First-principles data

compound & case & method & remark & result \\
\hline
molecular O2 interstitial defect in a-InGaZnO4 & site next to a void, relaxing at q = 0 to triplet O2 with no O–metal bonds & HISS & a learned potential made the glass; not checked against measurements, and a related check on crystals missed; one site in one model & E_c − ε(-1/-2) 0.59 eV \\
O interstitial in amorphous Ga-Zn-O (Ga:Zn = 5:1) & peroxide dumbbell when relaxed at charge 0, O–Ga 2.00 Å and O–Zn 2.32 Å at one end, O–Ga 1.89/1.93 Å at the other & r²SCAN & a learned potential made the glass; not checked against measurements, and a related check on crystals missed; a single hole may be bound too weakly; one site in one model & E_c − ε(0/-1) 1.11 eV; E_c − ε(-1/-2) 1.75 eV; ε(0/-1) − E_v 1.02 eV; ε(-1/-2) − E_v 0.39 eV \\
interstitial H in amorphous In-Ga-Zn oxide (In:Ga:Zn = 1:4:1) & 174-atom sample no. 3 & DD-PBE0 & a learned potential made the glass; not checked against measurements & (+1/-1) transition level below the conduction band minimum (most stable site for each charge state, hydride only for charge -1) 0.20 eV; E_C − ε(+1/-1) with each charge state at its lowest-energy site 0.27 eV \\
nitrogen incorporated in place of oxygen in an amorphous oxide of In, Ga and Zn in the atomic ratio 2:3:1 & on a host O site, original nearest neighbours Ga (1.94 Å), Ga (2.06 Å), In (2.23 Å) and In (2.37 Å) & HISS & a learned potential made the glass; not checked against measurements, and a related check on crystals missed; one site in one model & E_c − ε(+1/-1) 1.10 eV; ε(+1/-1) − E_v 2.38 eV \\